First-principles data

According to GGA-PBEsol, Y4AsPS3 (P-6m2) has a bulk modulus of 71 GPa.
At the rigid-ion Morse (force field) level, MnCoSn2O6 (R3) (remark: not the ground state) shows a bulk modulus of 171 GPa.
At the GGA-PBEsol level, ordered Sb2Se0.5Te2.5 (C2/m) shows a bulk modulus of 37 GPa.
At the EAM (force field) level, NiCu6 (C2/m) shows a bulk modulus of 146 GPa.
According to GGA-PBEsol, GaAlInB5N8 (Pm) has a bulk modulus of 235 GPa.
At the rev-vdW-DF2 level, Ag3Pt (Pm-3m) shows a bulk modulus of 130 GPa.
According to revPBE, L12 Cu3Pt has a bulk modulus of 155 GPa.
At the GGA-PBE level, Rh (Fm-3m) shows a bulk modulus of 263 GPa. In experiments on Rh (Fm-3m), the bulk modulus is 269 GPa.